DFT results

According to HSE06, Si on N's site in wurtzite AlN [P63mc] (charge +2, spin 3/2, about C3v symmetry, nucleus: Al with 4 N at 1.86 to 2.11 Å, 1 Si at 2.42 Å and 3 Al at 2.61 Å, 2.42 Å from the atom with the most spin) (remark: the isotropic part lacks core polarization) has an isotropic ²⁷Al hyperfine coupling a of -14.9 MHz and an axial ²⁷Al hyperfine coupling b (A∥ = a + 2b) of 3.06 MHz.
According to r²SCAN on HSE06 geometries, interstitial Al (Al$_{\mathrm{i}}$) in α-Al$_2$O$_3$ [R$\bar{3}$c] (charge -2, spin 1/2, about C3 symmetry, nucleus: Al with 3 O at 1.80 Å and 1 Al at 2.25 Å, part of the defect, 2.42 Å from the atom with the most spin) (remark: the state is in doubt; the isotropic part lacks core polarization) has an isotropic ²⁷Al hyperfine coupling a of 424 MHz and an axial ²⁷Al hyperfine coupling b (A∥ = a + 2b) of 43.5 MHz.